formula  symmetry  system  theory  remark  apparent carrier density from the size of the mean Hall coefficient at 295 K [×10²² cm⁻³]  Hall mobility at 295 K per nm of mean free path [cm²/(V s)]
La3MgBi5  P6_3/mcm, no. 193  r2SCAN structure  r2SCAN + Boltzmann transport with a constant mean free path  this method missed its lab check; without dispersion, so weakly bound layers or chains may lie too far apart; the bands' parts of the mean Hall coefficient nearly cancel, so unequal scattering could change even its sign  1.91  1.06
Ti5Ge3  P6_3/mcm, no. 193  r2SCAN structure  PBEsol + Boltzmann transport with a constant mean free path  the same calculation in r2SCAN missed its lab check  12.1  0.223
ZrNiBi  F-43m, no. 216  r2SCAN structure  r2SCAN + Boltzmann transport with a constant mean free path  this method missed its lab check  2.70  1.79
Rb  Im-3m  r2SCAN structure  HSE06 + Boltzmann transport with a constant mean free path  the same calculation in r2SCAN missed its lab check  1.05  2.24
theta-TaN  P-6m2  r2SCAN structure  LAK + Boltzmann transport with a constant mean free path  the same calculation in r2SCAN missed its lab check; its Fermi surface is small, so slight doping could change this greatly  0.0569  3.74
Hf2Al  I4/mcm  r2SCAN structure  LAK + Boltzmann transport with a constant mean free path  the same calculation in r2SCAN missed its lab check; so anisotropic that a polycrystal's value can lie far from the mean  3.20  1.42
filled skutterudite LaOs4P12  Im-3  r2SCAN structure  r2SCAN + SOC + Boltzmann transport with a constant mean free path  the same calculation in r2SCAN missed its lab check  0.638  2.34
ZrP  Fm-3m  r2SCAN structure  r2SCAN + SOC + Boltzmann transport with a constant mean free path  the same calculation in r2SCAN missed its lab check  3.38  1.94
LuB2C2  P4/mbm, no. 127  r2SCAN structure  HSE06 + Boltzmann transport with a constant mean free path  the same calculation in r2SCAN missed its lab check  2.52  1.66
LuPd2Si  Pnma, no. 62  r2SCAN structure, axes c < b < a  r2SCAN + Boltzmann transport with a constant mean free path  this method missed its lab check; the bands' parts of the mean Hall coefficient nearly cancel, so unequal scattering could change even its sign; so anisotropic that a polycrystal's value can lie far from the mean  1.35  1.61
Sc2MgGa2  P4/mbm, no. 127  r2SCAN structure  PBEsol + Boltzmann transport with a constant mean free path  the same calculation in r2SCAN missed its lab check  9.25  0.412
AlB2-type magnesium diboride  -  r2SCAN structure  PBEsol + Boltzmann transport with a constant mean free path  the same calculation in r2SCAN missed its lab check  6.86  1.01
Y3Ge5  Fdd2, no. 43  r2SCAN structure, axes a < c < b  PBEsol + Boltzmann transport with a constant mean free path  the same calculation in r2SCAN missed its lab check; so anisotropic that a polycrystal's value can lie far from the mean  1.26  1.76
PdBe12  I4/mmm, no. 139  r2SCAN structure  HSE06 + Boltzmann transport with a constant mean free path  the same calculation in r2SCAN missed its lab check  1.62  1.75
La3B2N4  Immm, no. 71  r2SCAN structure, axes a < b < c  LAK + Boltzmann transport with a constant mean free path  the same calculation in r2SCAN missed its lab check; so anisotropic that a polycrystal's value can lie far from the mean  1.50  0.910
ZrBe2  P6/mmm, no. 191  r2SCAN structure  PBEsol + Boltzmann transport with a constant mean free path  the same calculation in r2SCAN missed its lab check; the lattice has imaginary phonons at 295 K in one or more functionals  4.37  1.45
Pt2Al3  P-3m1, no. 164  r2SCAN structure  r2SCAN + SOC + Boltzmann transport with a constant mean free path  the same calculation in r2SCAN missed its lab check  1.41  2.49
D1a MoNi4  -  r2SCAN structure  LAK + Boltzmann transport with a constant mean free path  the same calculation in r2SCAN missed its lab check  6.24  0.913
Ca5Ag3  I4/mcm, no. 140  r2SCAN structure  PBEsol + Boltzmann transport with a constant mean free path  the same calculation in r2SCAN missed its lab check  1.27  2.31
B2 ZrRu  Pm-3m, no. 221  r2SCAN structure  PBEsol + Boltzmann transport with a constant mean free path  the same calculation in r2SCAN missed its lab check  3.37  1.10
Ca2Ag7  Cmcm, no. 63  r2SCAN structure, axes b < a < c  HSE06 + Boltzmann transport with a constant mean free path  the same calculation in r2SCAN missed its lab check  2.02  1.91
hafnium lead carbide  P6_3/mmc, no. 194  r2SCAN structure  HSE06 + Boltzmann transport with a constant mean free path  the same calculation in r2SCAN missed its lab check; so anisotropic that a polycrystal's value can lie far from the mean  3.75  1.25
LuRuB2  Pnma, no. 62  r2SCAN structure, axes b < a < c  PBEsol + Boltzmann transport with a constant mean free path  the same calculation in r2SCAN missed its lab check  1.68  1.78
yttrium dodecaboride  Fm-3m, no. 225  r2SCAN structure  PBEsol + Boltzmann transport with a constant mean free path  the same calculation in r2SCAN missed its lab check  1.31  2.55
MoNiP  P-62m, no. 189  r2SCAN structure  r2SCAN + SOC + Boltzmann transport with a constant mean free path  the same calculation in r2SCAN missed its lab check  1.05  3.56
SrAu3In3  Pmmn, no. 59  r2SCAN structure, axes a < b < c  r2SCAN + SOC + Boltzmann transport with a constant mean free path  the same calculation in r2SCAN missed its lab check  3.82  0.848
hexagonal YPdAl  P-62m, no. 189  r2SCAN structure  PBEsol + Boltzmann transport with a constant mean free path  the same calculation in r2SCAN missed its lab check; may not be converged; so anisotropic that a polycrystal's value can lie far from the mean  9.64  0.486
LiPtGa2  Fm-3m, no. 225  r2SCAN structure  r2SCAN + SOC + Boltzmann transport with a constant mean free path  the same calculation in r2SCAN missed its lab check  2.59  2.04
LiNi2P2  I4/mmm, no. 139  r2SCAN structure  LAK + Boltzmann transport with a constant mean free path  the same calculation in r2SCAN missed its lab check  4.98  1.10
Bi2PdO4  I4cm, no. 108  r2SCAN structure  PBEsol + Boltzmann transport with a constant mean free path  the same calculation in r2SCAN missed its lab check; it has a gap, or nearly one, in some functional, so may be no metal  1.05  1.12
Y2Au2Sn  P42/mnm  r2SCAN structure  PBEsol + Boltzmann transport with a constant mean free path  the same calculation in r2SCAN missed its lab check; so anisotropic that a polycrystal's value can lie far from the mean  3.60  0.674
CsCl-type LiAg  Pm-3m  r2SCAN structure  LAK + Boltzmann transport with a constant mean free path  the same calculation in r2SCAN missed its lab check  5.19  1.26